At the DFT (PBE) level, α-GeTe in R3m ((0001)-plane biaxial strain: +1%) shows a ΔE vs. the undeformed cell of 1.510 meV per atom and a mean in-plane stress (negative in compression) of 0.834 GPa.

According to DFT (PBEsol), LiBiPb₂O₆ in R3 ((0001)-plane biaxial strain: -1.5%) has a hole eff. mass (directional harmonic avg.) of 1.994 mₑ, a ΔE vs. the undeformed cell of 3.740 meV per atom and a mean in-plane stress (negative in compression) of -2.603 GPa.